formula  space group  case  theory  remark  result
U2Ru2Sn  P4/mbm  tin-site lead (PbSn), 1/6 substitution  PET-OMat-S (machine-learned potential)  -  substitution energy 0.84 eV
(101)-oriented MoRu3Al2 surface  P4/mmm  t_film = 8.5 Å  r2SCAN meta-GGA  -  mean distance to the nearest neighbour 2.516 Å; distance between the film's outermost nuclei 7.266 Å; shortest distance between two atoms 2.432 Å
(010)-oriented Y2PdAuAl4 surface  Amm2  t_film = 10.9 Å  DFT (PBEsol)  -  work function 4.07 eV
Au4Cu3  I4/mmm  -  r2SCAN+SOC  -  calculated band gap 0.00 eV
Lu3NbO7  Cmcm  -  HSE06 hybrid DFT  -  formation energy -3.45 eV per atom
Sc2N  P63mc  (11-20) surface, 9.6 Å film  optB88-vdW  -  calculated band gap 0.00 eV
chalcopyrite MgSiP2  I-42d  Hf substituting for Mg, 1 in 10  r2SCAN meta-GGA  doubtful: two programs disagree under PBEsol  net spin moment of the cell 1.925 μB; largest spin moment on one atom 0.745 μB
filled skutterudite EuFe4P12  -  iron-site chromium (CrFe), 1/8 substitution  MACE-MPA-0 (machine-learned potential)  -  substitution energy 1.05 eV